Calculated properties

When Ag4BaSb2 (R-3m) is calculated with PET-MAD-S 1.6 (machine-learned potential), the frequency of the lowest Γ-point optical mode (negative values denote imaginary frequencies) is 37.60 cm⁻¹.
When IrRbS2 (P-3m1) is calculated with LDA, the frequency of the lowest Γ-point optical mode (negative values denote imaginary frequencies) is 73.27 cm⁻¹, the direction-averaged optical dielectric constant is 9.122 and the long-wavelength refractive index n_∞ averaged over polarisation directions is 3.020.
When ZnAt2 (I-42d) is calculated with HISS, the frequency of the lowest Γ-point optical mode (negative values denote imaginary frequencies) is 28.32 cm⁻¹.
We ran SevenNet-0 (machine-learned potential) on Ga3Ni2Co (P4/mmm) and found that its frequency of the lowest Γ-point optical mode (negative values denote imaginary frequencies) is 91.05 cm⁻¹.
When InPd6Mg (P4/mmm) is calculated with PET-OMAD-S (machine-learned potential), the frequency of the lowest Γ-point optical mode (negative values denote imaginary frequencies) is 91.06 cm⁻¹.
When GaIrFe6 (R-3m) is calculated with PBEsol, the frequency of the lowest Γ-point optical mode (negative values denote imaginary frequencies) is 105.2 cm⁻¹.
We ran MACE-MPA-0 (machine-learned potential) on BiGaZn2O6 (R3) and found that its frequency of the lowest Γ-point optical mode (negative values denote imaginary frequencies) is 103.4 cm⁻¹.
When GaAl4P2As3 (I-4m2) is calculated with SG4, the frequency of the lowest Γ-point optical mode (negative values denote imaginary frequencies) is 69.66 cm⁻¹.
When ScGaIn4P6 (Pmm2) is calculated with PET-OMAD-S (machine-learned potential), the frequency of the lowest Γ-point optical mode (negative values denote imaginary frequencies) is 40.72 cm⁻¹.
When V4MoIr5 (P4/mmm) is calculated with MACE-MPA-0 (machine-learned potential), the frequency of the lowest Γ-point optical mode (negative values denote imaginary frequencies) is 43.88 cm⁻¹.
When HfSeI2 (R3m) is calculated with LDA (remark: doubtful: it relaxed to a cell whose proportions differ from the given one's by over 8%), the frequency of the lowest Γ-point optical mode (negative values denote imaginary frequencies) is 88.00 cm⁻¹.
When ScNiTlF6 (P312) is calculated with PBEsol, the frequency of the lowest Γ-point optical mode (negative values denote imaginary frequencies) is 53.95 cm⁻¹.
When AlGaTa6 (P-6m2) is calculated with MACE-MPA-0 (machine-learned potential), the frequency of the lowest Γ-point optical mode (negative values denote imaginary frequencies) is 27.52 cm⁻¹.
We ran PET-OMat-S (machine-learned potential) on Cu3NS4 (I-42m) and found that its frequency of the lowest Γ-point optical mode (negative values denote imaginary frequencies) is 43.07 cm⁻¹.
We ran SevenNet-0 (machine-learned potential) on ZnPt6Re (P4/mmm) and found that its frequency of the lowest Γ-point optical mode (negative values denote imaginary frequencies) is 54.51 cm⁻¹.
We ran PET-OMat-S (machine-learned potential) on Ni2Mn3Y (P6/mmm) (remark: not the ground state) and found that its frequency of the lowest Γ-point optical mode (negative values denote imaginary frequencies) is 111.8 cm⁻¹.
We ran PBEsol on AlInPSb (Pmc2_1) and found that its frequency of the lowest Γ-point optical mode (negative values denote imaginary frequencies) is 33.28 cm⁻¹.
When InAgPdPt (Pmmm) is calculated with PET-OMAD-S (machine-learned potential), the frequency of the lowest Γ-point optical mode (negative values denote imaginary frequencies) is 94.03 cm⁻¹.
When Al8IrCu3 (Pm-3m) is calculated with PET-OMat-S (machine-learned potential), the frequency of the lowest Γ-point optical mode (negative values denote imaginary frequencies) is 122.0 cm⁻¹.
When Al4Cu5 (I4/mmm) is calculated with MACE-MPA-0 (machine-learned potential), the frequency of the lowest Γ-point optical mode (negative values denote imaginary frequencies) is 106.6 cm⁻¹.
When Ga2La (P6/mmm) (-2% uniaxial strain along [1-100]) is calculated with r2SCAN, the frequency of the lowest Γ-point optical mode (negative values denote imaginary frequencies) is 60.02 cm⁻¹.
When BiLi9Sb2 (Immm) is calculated with PBEsol, the frequency of the lowest Γ-point optical mode (negative values denote imaginary frequencies) is 43.22 cm⁻¹.
When NiCaSi2 (Cmcm) is calculated with PET-OMat-S (machine-learned potential), the frequency of the lowest Γ-point optical mode (negative values denote imaginary frequencies) is 105.6 cm⁻¹.
When Mg2Ge2Sb3P (C2) is calculated with MACE-MPA-0 (machine-learned potential), the frequency of the lowest Γ-point optical mode (negative values denote imaginary frequencies) is 49.69 cm⁻¹.
When Hg2SiSe4 (I-42m) is calculated with SG4, the frequency of the lowest Γ-point optical mode (negative values denote imaginary frequencies) is 32.44 cm⁻¹.
When MnCo4Fe (P6/mmm) is calculated with PET-OMat-S (machine-learned potential), the frequency of the lowest Γ-point optical mode (negative values denote imaginary frequencies) is 79.38 cm⁻¹.
When CdHg2STe2 (I-4m2) is calculated with PBEsol, the frequency of the lowest Γ-point optical mode (negative values denote imaginary frequencies) is 18.55 cm⁻¹.
When AlCd3Pt4 (I4/mmm) is calculated with PBEsol, the frequency of the lowest Γ-point optical mode (negative values denote imaginary frequencies) is 67.18 cm⁻¹.
We ran PET-OMAD-S (machine-learned potential) on SnInSb (F-43m) and found that its frequency of the lowest Γ-point optical mode (negative values denote imaginary frequencies) is 87.05 cm⁻¹.
When Ga3Co4Ge (P4/mmm) is calculated with PET-OMat-S (machine-learned potential), the frequency of the lowest Γ-point optical mode (negative values denote imaginary frequencies) is 72.89 cm⁻¹.
We ran SevenNet-0 (machine-learned potential) on BaLa5Te8 (I-4) and found that its frequency of the lowest Γ-point optical mode (negative values denote imaginary frequencies) is 45.99 cm⁻¹.
When C46H54Si2 (P-1) (at 2 GPa) is calculated with HSE06+D3(BJ), the frequency of the lowest Γ-point optical mode (negative values denote imaginary frequencies) is 35.66 cm⁻¹.